With r2SCAN meta-GGA, we obtain for MgZnO2 (Pmc21) with Si replacing 6.25% of the Zn atoms, i.e. 1.3×10²¹ Si atoms per cm³ (ordered-alloy model without spin-orbit coupling, periodic arrangement of neutral dopant atoms, undoped bulk r2SCAN cell dimensions) (remark: the same calculation in HSE06 missed its lab check) a Burstein–Moss shift of the undoped host at the same electron concentration in the rigid-band approximation of 1.588 eV, an optical mass m_opt of the unperturbed host bands filled to the same electron concentration of 0.601 mₑ and an unscreened free-carrier plasma energy from rigid filling of the undoped host's conduction bands to the same electron concentration of 2.46 eV.
With r2SCAN meta-GGA, we obtain for Sb-site-doped InSb (F-43m) with 4.5×10²⁰ Si atoms per cm³ (3.12% of that sublattice) (neutral dopant repeated periodically, cell clamped at the dopant-free r2SCAN+rVV10 lattice, SO coupling ignored) (remark: the same calculation in HSE06 missed its lab check) an optical band gap widening of 0.403 eV, a hole conductivity effective mass of 0.378 mₑ and a bare plasma energy of 1.28 eV.
With HSE06 on r2SCAN+rVV10 geometries, we obtain for γ-InSe (R3m) with As on 3.12% of the Se sites (5.3×10²⁰ cm⁻³) (bulk layered crystal, periodic array of neutral dopants, site beside 3 In (in its layer's lower half, along z), at the undoped r2SCAN+rVV10 lattice, site symmetry 3m, no spin-orbit coupling) (remark: this method missed its lab check; another form is close in energy, and other methods may prefer it) a ΔE_BM (pristine host, rigid-band model, equal hole density) of 0.624 eV, a plasma effective mass of holes (undoped host, rigid bands, same carrier density) of 0.529 mₑ and an unscreened plasma frequency ħω_p (rigid-band model of the undoped host, same hole density) of 1.18 eV.
With LAK on r2SCAN geometries, we obtain for rutile GeO2 (P42/mnm) with Cl on 2.08% of the O sites (1.5×10²¹ cm⁻³) (periodic array of neutral dopants, at the undoped r2SCAN lattice, no spin-orbit coupling) (remark: the same calculation in HSE06 missed its lab check) a Burstein–Moss shift of the undoped host at the same electron concentration in the rigid-band approximation of 1.502 eV, an optical mass m_opt of the unperturbed host bands filled to the same electron concentration of 0.490 mₑ and an unscreened free-carrier plasma energy from rigid filling of the undoped host's conduction bands to the same electron concentration of 2.05 eV.
With r2SCAN meta-GGA, we obtain for CdTe (F-43m) with Cu on 3.12% of the Cd sites (4.5×10²⁰ cm⁻³) (periodic array of neutral dopants, at the undoped r2SCAN+rVV10 lattice, no spin-orbit coupling) (remark: the same calculation in HSE06 missed its lab check) a ΔE_BM (pristine host, rigid-band model, equal hole density) of 0.247 eV, a plasma effective mass of holes (undoped host, rigid bands, same carrier density) of 0.614 mₑ and an unscreened plasma frequency ħω_p (rigid-band model of the undoped host, same hole density) of 1.01 eV.
With TASK on r2SCAN geometries, we obtain for wurtzite CdSe (P63mc) with I on 1.39% of the Se sites (2.4×10²⁰ cm⁻³) (periodic array of neutral dopants, at the undoped r2SCAN+rVV10 lattice, no spin-orbit coupling) (remark: the same calculation in HSE06 missed its lab check) a Burstein–Moss shift of the undoped host at the same electron concentration in the rigid-band approximation of 0.776 eV, an optical mass m_opt of the unperturbed host bands filled to the same electron concentration of 0.275 mₑ and an unscreened free-carrier plasma energy from rigid filling of the undoped host's conduction bands to the same electron concentration of 1.11 eV.
Calculations on MgZnO2 (Pmc21) with Al replacing 12.5% of the Mg atoms, i.e. 2.6×10²¹ Al atoms per cm³ (ordered-alloy model without spin-orbit coupling, periodic arrangement of neutral dopant atoms, undoped bulk r2SCAN cell dimensions) with LAK on r2SCAN geometries (remark: the same calculation in HSE06 missed its lab check) yield a Burstein–Moss shift of the undoped host at the same electron concentration in the rigid-band approximation of 1.577 eV, an optical mass m_opt of the unperturbed host bands filled to the same electron concentration of 0.596 mₑ and an unscreened free-carrier plasma energy from rigid filling of the undoped host's conduction bands to the same electron concentration of 2.47 eV.
Calculations on In-site-doped InSb (F-43m) with 2.3×10²⁰ Cd atoms per cm³ (1.56% of that sublattice) (neutral dopant repeated periodically, cell clamped at the dopant-free r2SCAN+rVV10 lattice, SO coupling ignored) with LAK on r2SCAN geometries (remark: the same calculation in HSE06 missed its lab check) yield a ΔE_BM (pristine host, rigid-band model, equal hole density) of 0.270 eV, a plasma effective mass of holes (undoped host, rigid bands, same carrier density) of 0.371 mₑ and an unscreened plasma frequency ħω_p (rigid-band model of the undoped host, same hole density) of 0.916 eV.
Calculations on γ-InSe (R3m) doped with Cl on 6.25% of the Se sites (1.1×10²¹ cm⁻³) (bulk layered structure, periodic neutral dopants, site beside 3 In in the upper half of the layer (along z), host r2SCAN+rVV10 lattice, SOC off) with HSE06 on r2SCAN+rVV10 geometries (remark: this method missed its lab check; the sampled k-points may miss some valleys) yield an optical bandgap increase of the undoped host with as many excess electrons in a homogeneous neutralizing background of 0.990 eV, an optical effective mass m*_opt of the dopant-free host with as many extra electrons and a uniform neutralizing background of 0.381 mₑ and an unscreened free-carrier plasma energy of the undoped crystal with as many electrons and a uniform neutralising background of 1.96 eV.